Computed values

At the rigid-ion Morse (force field) level, NiGeO3 (#161) (remark: not the ground state) shows an average volume per atom of 9.5 Å3/atom. At the GGA-PBEsol level, MnCoCaGe2 (#119) (+1.5% biaxial strain parallel to (001), zero out-of-plane strain) shows a min. optical phonon freq. at Γ (imag. as negative) of 114.0 cm^-1. At the rMS-RPBEl level, Sr2Cu3Ge (R-3m) shows a DOS within ~0.2 eV of E_F of 0.448 states/eV per atom. According to HSE, Cu3TaTi2 (#47) (in the Ti2TaAl3 lattice) has a DOS within ~0.2 eV of E_F of 0.915 states/eV per atom. According to r²SCAN, MgBaSe2 (#194) has a heat of formation of -1.80 eV/atom. At the HSE level, Zr2Ti (#191) shows a heat of formation of 0.08 eV/atom. According to GGA-PBEsol, SnAlNaTe4 (#82) has a compression modulus of 15 GPa. At the PET-OMAD-S (machine-learned potential) level, chalcopyrite AlCuS2 (+3% biaxial strain parallel to (110), zero out-of-plane strain) shows a min. optical phonon freq. at Γ (imag. as negative) of 76.66 cm^-1. According to GGA-PBEsol, CdGeBi2 (#122) (in the CdPbBi2 lattice) has a computed E_g of 0.00 eV. At the r²SCAN level, Ga5P2Sb3 (#44) shows an average volume per atom of 25.1 Å3/atom. At the MACE-MPA-0 (machine-learned potential) level, GaCuNaBO4 (#82) shows an average volume per atom of 10.5 Å3/atom. At the DFT-LDA level, Mn2ZrO6 (#162) (at 2.5 GPa) (remark: not the ground state) shows a largest atomic spin magnetic moment of 2.341 μB.